DFT results

Within DFT (r2SCAN), the Sn-doped Σ5 (210)[001] symmetric tilt grain boundary in bcc W (W-site substitution, solute areal density 1.11 nm⁻²) is found to have a shortest Sn-W distance of 2.90 Å, a Bader charge of the Sn solute of -0.05 e and an expansion normal to the boundary, relative to the clean one of 0.04 Å.